Calculated properties

* ThAg2 (No. 191): DFT-r2SCAN width of hyperbolic range 0.00 eV, mean interband ε2 from 800 to 2500 nm 49
* Ag12GaAl3 (No. 123): DFT-r2SCAN colour CIELAB (L*) 91, colour CIELAB (a*) -1, colour CIELAB (b*) 9, colour CIELAB (C*) 9